{"formula": "cleavage of SiH₂Cl₂* into SiH₂Cl* + Cl* on a NbSi₂(101̄2) slab terminated by Si and pre-covered by 3.9 N(CH₃)₂ per nm²", "case": "surface cell area 1.53 nm²", "xc": "r²SCAN+rVV10//rev-vdW-DF2", "remark": "not checked against measurements; an adsorbed state may be short-lived; it may split as it lands; the surface itself rearranges", "ΔEr (each adsorbed species calculated separately) [eV]": -1.00}